Simulation summary

| Formula | Theory | Remark | Bond dissociation energy at 0 K [eV] |
|---|---|---|---|
| vapor-phase elimination of atomic Cl from Nb(CF₃)Cl₄ to give Nb(CF₃)Cl₃ | r²SCAN-D4//ωB97X-D3(BJ) | not checked against measurements | 3.33 |
| the gas-phase dissociation P(iPr)3 → P(iPr)2 + iPr | r²SCAN-D4//ωB97X-D3(BJ) | not checked against measurements | 2.40 |